{"compound": "SiO2 over Si3N4", "system": "Si atom (bonded to 2 O at 1.61 to 1.64 Å, 1 N at 1.70 Å and 1 Si at 2.42 Å; 1.3 Å from the defect's centre; 0.1 Å into the amorphous Si3N4 from the interface) at an O vacancy (charge -1; spin moment 1 μB; 0.3 Å into the amorphous Si3N4 from the interface) in a stack", "method": "PBEsol ΔSCF on HSE06 geometries", "remark": "atoms' shifts narrowly missed their lab check; one small model of the interface; the mean of any spin-split line; the carrier is trapped on other atoms nearby; the frozen core made Si's shifts 12% too large in test molecules", "ΔBE (Si 2p, same atom, with defect minus without) [eV]": -1.39}
{"compound": "4H-SiC(1-100)/SiO2 interface structure", "system": "Si atom (bonded to 4 O at 1.58 to 1.84 Å; 3.2 Å from the defect's centre; 5.9 Å into the amorphous SiO2 from the other interface) at an O vacancy (charge +2; 4.6 Å into the amorphous SiO2 from the interface) in a stack", "method": "HSE06 ΔSCF", "remark": "atoms' shifts narrowly missed their lab check; one small model of the interface; atoms move off their sites; the frozen core made Si's shifts 12% too large in test molecules; includes this model's interface dipole; not converged with the cell's size", "ΔBE(Si 2p) vs. the interior average of defect-free 4H-SiC [eV]": 4.80}
{"compound": "HfO2/SiO2/Si0.75Ge0.25(001) (channel strained to Si)", "system": "Si atom (bonded to 1 O at 1.62 Å, 1 F at 1.64 Å and 2 Si at 2.34 to 2.38 Å; bonded to the added F; 0.4 Å into the Si0.75Ge0.25 from the Si0.75Ge0.25/SiO2 interface at the channel's upper face) at an O vacancy with added 2 F (charge 0; 0.2 Å into the Si0.75Ge0.25 from the Si0.75Ge0.25/SiO2 interface at the channel's upper face) in a stack", "method": "PBEsol ΔSCF on HSE06 geometries", "remark": "atoms' shifts narrowly missed their lab check; one small model of the interface; the alloy is an ordered stand-in; the frozen core made Si's shifts 12% too large in test molecules", "ΔBE (Si 2p, same atom, with defect minus without) [eV]": 0.40, "initial-state component of the Si 2p CLS vs. the same atom in the defect-free cell [eV]": 0.41, "final-state term of ΔE_B(Si 2p) relative to the same atom in the defect-free model [eV]": -0.01}
{"compound": "SiO2 on Si0.75Ge0.25(001) biaxially strained to the Si lattice constant", "system": "Si atom (bonded to 3 Si at 2.32 to 2.36 Å and 1 Ge at 2.39 Å; 3.9 Å from the defect's centre; 6.3 Å into the Si0.75Ge0.25 from the interface) at a Ge vacancy (charge -1; spin moment 1 μB; 6.3 Å into the Si0.75Ge0.25 from the interface) in a stack", "method": "PBEsol ΔSCF on HSE06 geometries", "remark": "atoms' shifts narrowly missed their lab check; one small model of the interface; the alloy is an ordered stand-in; the mean of any spin-split line; the frozen core made Si's shifts 12% too large in test molecules", "Si 2p binding energy minus its average over interior sites of the Si0.75Ge0.25 without the defect [eV]": -0.53}
{"compound": "SiO2 on Si(110)", "system": "Si atom (bonded to 2 O at 1.62 Å and 2 Si at 2.32 to 2.35 Å; bonded to the added O; 1.0 Å into the Si from the interface) at interstitial O (charge 0; 0.3 Å into the Si from the interface) in a stack", "method": "HSE06 ΔSCF", "remark": "atoms' shifts narrowly missed their lab check; one small model of the interface; the frozen core made Si's shifts 12% too large in test molecules", "Si 2p core-level binding-energy shift ΔE_B from the average peak position inside the pristine silicon [eV]": 1.36}